DFT results

Compound & Case & Functional & Remark & Stable charge state at the VBM of amorphous InGaZn4O7 [e] & Defect charge state with the Fermi level at the conduction band edge of amorphous InGaZn4O7 [e] \\
\hline
vacant Zn site with added H near the interface between amorphous Al2O3 and the amorphous InGaZn4O7 beneath it & depth in a-InGaZn4O7 = 2.4 Å, relative to interface 1 & HSE06 & one site in one model; shallow levels aren't counted & 1 & -1 \\
zinc on the hafnium site near the interface of a-HfO2 on a-InGaZn4O7 & z = 1.0 Å into a-HfO2 (z = 0 at interface 1), bonding neighbors: 5 O & HSE06 & one site in one model; shallow levels aren't counted & 2 & -2 \\